Simulation summary

| Compound | Symmetry | System | Functional | Remark | Result |
|---|---|---|---|---|---|
| Zr3VTe8 | R-3m | sheet, 1 layer | rVV10 | - | calculated band gap 0.00 eV |
| BiTlLiCs | R3m | Ge<sub>Bi</sub> center, 1 in 8 | r2SCAN+rVV10+SOC | doubtful: it includes the strain energy of another functional's geometry | substitution energy 1.13 eV |
| CuRu<sub>4</sub>Nb<sub>3</sub> | I4/mmm | Vac<sub>Nb</sub><sup>0</sup> center (8-fold site), 32-atom cell, from the pure elements | HSE | doubtful: it includes the strain energy of another functional's geometry | formation energy 4.14 eV |
| Al<sub>7</sub>Ag<sub>4</sub>(001) surface | C2/m | 13.1 Å film | r²SCAN | - | surface energy 1.08 J/m² |
| 2H-TaSe<sub>2</sub> | P6<sub>3</sub>/mmc | - | rVV10 | - | density of states within about 0.4 eV of the Fermi level 0.676 states/eV per atom |
| Nb3V3Pt2 | R32 | - | GGA-PBEsol | without LO-TO splitting | highest zone-center phonon frequency 289 cm⁻¹ |
| Co<sub>4</sub>Fe<sub>5</sub>WVTi | P1 | - | PET-OMat-S (machine-learned potential) | - | formation energy -0.09 eV per atom |
| GaCu<sub>2</sub>Hf<sub>2</sub>(100) surface | P4/mbm | 13.0 Å film | GGA-PBEsol | - | work function 3.68 eV |
| Ir4Ni | R-3m | (10-11) surface, 9.3 Å film | PET-OMat-S (machine-learned potential) | - | surface energy 2.69 J/m² |
| HgK<sub>2</sub>Te<sub>2</sub>(010) surface | C2/m | 3.5 Å film | HSE | - | surface energy 0.12 J/m² |
| Au<sub>5</sub>SrBa<sub>4</sub> | P4/mmm | - | r2SCAN+rVV10 | - | calculated band gap 0.00 eV |
| Sn<sub>2</sub>HfSe<sub>6</sub> | P-31m | 2D sheet, 1 layer | HSE12s | - | calculated band gap 1.17 eV |
| Sr2AgPdNi8 | P-6m2 | - | GGA-PBEsol | - | formation energy -0.01 eV per atom |
| Ag<sub>2</sub>Na<sub>4</sub>ICl<sub>5</sub> | C2/m | - | MACE-MPA-0 (machine-learned potential) | - | volume 24.6 Å³ per atom |
| ReLi<sub>2</sub>Br<sub>6</sub> | P-31m | - | r²SCAN | not the ground state | largest spin moment on one atom 2.201 μB |
| Co<sub>2</sub>ScLaGeSi | Imm2 | - | GGA-PBEsol | - | transverse speed of sound in a polycrystal 2.286 km/s; elastic Debye temperature 291.5 K |